First-principles data

We ran r²SCAN+rVV10 on MgK3Cl5 (space group I4/mcm) and found that its atomic volume is 27 Å3/atom. We ran r²SCAN on In2Mg7Ba3 (space group P2/m) and found that its elastic tensor component C46 is 3.7 GPa. When BaSnO6H6 (space group P2_1/c) is calculated with r²SCAN, the hole effective mass along c is 4.9 m_0 and the b-axis hole effective mass is 13 m_0. We ran r²SCAN on AlNi2Si (space group P2_1) and found that its colour parameter L* is 78, its CIELAB a* (+ red, − green) is -1, its yellowness (b*) is 0.00 and its chroma in the CIE L*a*b* colour space is 1. We ran r²SCAN on La3Mg3IrIn2 (space group P-62m) and found that its magnetic polarization J is 0.027 T and its spin polarization P at the Fermi energy is -13 %. When Cs6RaBr8 (space group R-3) is calculated with HSE06, the calculated minimum direct band gap is 5.30 eV, the bandgap calculated with spin–orbit coupling (SOC) is 5.10 eV and the calculated SOC-corrected minimum direct gap is 5.13 eV. When beta-CoCsO2 is calculated with r²SCAN, the mean local plus induced spin moment per Co atom is 3.58 μ_B. When AgY2C (space group P2_1/m) is calculated with r²SCAN, the ħω_p is 3.37 eV, the Fermi velocity vF (rms) is 4.31 ×10⁵ m/s, the bulk resistivity × electron mean free path is 20.3 ×10⁻¹⁶ Ω m², the minimum plasma energy ħω_p is 2.46 eV, the ωp,max is 3.85 eV and the best-axis ρλ is 16.3 ×10⁻¹⁶ Ω m².